First-principles data

tetragonal MnCoIn (I4mm) / MACE-MPA-0 (machine-learned potential) / ΔHf 0.06 eV/atom
orthorhombic Ta5Pb (Cmmm) / DFT (r2SCAN) / density 16.38 g/cc / mean nearest-neighbour (NN) spacing 2.849 angstrom / cell parameter a 4.659 angstrom / cell length b 13.79 angstrom / c-axis lattice parameter 3.509 angstrom / mean distance between the Ta site and its first-shell neighbors 3.064 angstrom
Cr2Pd3Pt3 (Fmmm) / MACE-MPA-0 (machine-learned potential) (remark: not the ground state) / cell volume per atom 15.1 Å³/atom
Co3Mo2Al (P4/mmm) / DFT (r2SCAN) / cell volume per atom 12.2 Å³/atom
TaV2CrN4 (R3m), on the lattice of TaNb2CrN4 / DFT (r2SCAN) / average DOS within approximately ±0.2 eV of the Fermi level 0.519 states/eV per atom / near-EF spin polarization 55.36 % / maximum atom-resolved spin moment 2.989 μ_B
orthorhombic La3RuGa (Fmmm) / DFT (r2SCAN) / largest Ru–ligand distance in the first coordination shell 3.378 angstrom
rhombohedral Ba2CoB2O6 (R-3m), (0001) plane strained biaxially by +1.2% / DFT (PBEsol) (remark: doubtful: the average over energy may be far from the value at the Fermi level itself, and can even change the other way) / average DOS within approximately ±0.4 eV of the Fermi level 0.333 states/eV per atom
orthorhombic Zr2TaNbGe2 (Immm), (001) plane strained biaxially by +2.4% / DFT (r2SCAN) / cell volume per atom 19.3 Å³/atom
triclinic C26H12Se8 (P-1) / rVV10 / electron effective mass m* 3.61 m0
trigonal Sn3S2Se4 (P3m1) / SCAN / calculated direct gap Eg,dir 1.245 eV
trigonal Cu3Sn4 (P-3m1) / DFT (r2SCAN) / ΔHf 0.10 eV/atom
scheelite lutetium orthovanadate, (001) plane strained biaxially by +1.6% / mTASK / calculated electronic band gap 3.61 eV [experiment: unstrained LuVO4 (I41/amd): band gap 3.8 eV (single crystal)]
cubic NaAg2AlH6 (Fm-3m) / MS-B86bl / electron effective mass m* 0.52 m0
tetragonal KAlSe2 (I4/mcm), (001) plane strained biaxially by -2.4% / hybrid DFT (HSE06) / calculated direct gap Eg,dir 3.997 eV / median photon energy hν for optical transitions 7.253 eV / strain energy Es 5.541 meV per atom / ⟨σ∥⟩ (tension positive) -1.437 GPa
rhombohedral Pt2RuAl4 (R3m) / HISS (remark: doubtful: the average over energy may be far from the value at the Fermi level itself, and can even change the other way) / average DOS within approximately ±0.2 eV of the Fermi level 0.305 states/eV per atom
orthorhombic Mg5Ni6Al (Immm), keeping the Mg5Pt6Al lattice / MACE-MPA-0 (machine-learned potential) / GH 29.30 GPa / modulus of elasticity (Hill average) 72.12 GPa / polycrystalline Poisson's ratio ν (Hill average) 0.231 / longitudinal wave velocity of the polycrystalline aggregate 4.338 km/s / polycrystalline shear wave velocity 2.567 km/s / elastic Debye temperature θD 339.0 K